hybrid DFT (HSE06) run on polar orthorhombic (Pca21) Hf0.5Zr0.5O2 with Ca on 6.25% of the cation sites and Ta on 12.5% of the cation sites, stress-free, Hf13Zr13Ta4Ca2O64 SQS supercell, one configuration (remark: not checked against measurements) finished: mean electronic dielectric constant = 4.56
PBE0-D3(BJ)/SMD//B3LYP-D4 run on aqueous oxidation of the Si-As bond of SiH2(OH)-AsH2 (a cluster model of arsenic-doped silicon) by ClO⁻, oxidation in a single elementary step, 1 molar etchant, 3 more waters included explicitly (remark: this method missed its lab check; only the oxidant's O transfer was searched, and its Cl transfer may be much faster) finished: ΔG‡ at 25 °C (maximum rise in G from the reactants or any prior minimum) = 38.6 kJ/mol, log10(k_Eyring/s⁻¹) per bond at 25 °C with 1 mol/L etchant = 6.0
HISS run on wurtzite AlN, silicon–vacancy complex (SiAl–VN), μ_tot(q = 0) = 0 μB, μ_tot(q = -1) = 1 μB (remark: such values missed their lab check) finished: vertical luminescence energy for conduction-band electron capture, initial defect charge 0 = 0.42 eV, optical ionization energy (vertical) for electron detrapping from charge -1 = 2.16 eV, vertical emission energy for radiative hole capture at charge state -1 = 4.45 eV, optical ionization energy (vertical) for hole detrapping from charge 0 = 6.20 eV
r²SCAN on HSE06 geometries run on β-Si3N4, germanium–germanium complex (GeSi–GeSi), charge -1, spin 1/2, about C1 symmetry, nucleus: Si with 4 N at 1.66 to 1.74 Å, 3.07 Å from the atom with the most spin (remark: this charge is never the stable one; the isotropic part lacks core polarization) finished: isotropic hyperfine constant a(²⁹Si) = -42.0 MHz, ²⁹Si anisotropic hyperfine parameter b (with A∥ = a + 2b) = -4.73 MHz
r²SCAN+rVV10 run on Ru(0001), with a quarter layer of O in hcp hollows (2×2), band of the antisymmetric N-C stretch of CH3 bonded to N (mixed with the rock of CH3 bonded to N; the lower in wavenumber of 2 such; 2 modes per cell) at the reacting site after the step Ti(NMe2)4 → Ti(NMe2)3* + NMe2*, 1.0 nm² cell (remark: such values missed their lab check in r2SCAN+rVV10; the product may have lower forms) finished: intensity-weighted average harmonic wavenumber = 1039 1/cm, harmonic wavenumber after deuteration (H → D) = 809 1/cm
optB86b-vdW on r²SCAN geometries run on MoN (Pnma), Ge migration by the vacancy mechanism, on Mo's site, paired with a vacancy of Mo, axes b < c < a, rich limits set by the pure elements or spontaneous vacancies, ignoring other compounds (remark: the same calculation in r2SCAN missed its lab check; the perfect host can distort, which makes this less sure; a structure wasn't relaxed in its final electronic state; diffusion in real samples may be far faster) finished: diffusion activation energy at the equilibrium vacancy concentration under Mo-rich conditions = 3.17 eV, diffusion activation energy at the equilibrium vacancy concentration under N-rich conditions = 2.09 eV
ωB97M-V/SMD//B3LYP-D4 run on the aqueous oxidation of the Si-H bond of SiH(GeH3)2-H (a cluster model of SiGe) by H2O2 with HF, 3 further explicit waters, etchant at 1 mol/L, its parts already together, multistep oxidation (remark: this method missed its lab check) finished: ΔG‡ at 25 °C (maximum rise in G from the reactants or any prior minimum) = 145.0 kJ/mol, log10(k_Eyring/s⁻¹) per bond at 25 °C with 1 mol/L pre-associated etchant = -12.6
RPBE on r²SCAN+rVV10 geometries run on Hf0.5Zr0.5O2(001) thin-film capacitor (polar Pca2_1 phase) with NbN(001) electrodes at zero bias (short circuit), 8-cation-layer ordered-alloy film, NaCl-type NbN coherently strained to it, single domain, atomically abrupt interfaces, cubic fluorite as the polarization reference (remark: the same calculation in r2SCAN+rVV10 missed its lab check; the electrode is strained by up to 6.6%; includes any change in the interface's bonding) finished: ΔΦB for electrons (P away from electrode − P toward electrode) = 1.11 eV